PBEsol gives rock-salt CsF (+1.6% uniaxial strain along [001]) a theoretical VBM–CBM gap of 5.32 eV. In experiments on unstrained CsF (NaCl structure, Fm-3m), the band gap is 9.8 eV. MS-B86bl gives BaSrZnGe (space group Amm2) (on the lattice of BaSrSnGe) a theoretical VBM–CBM gap of 0.00 eV.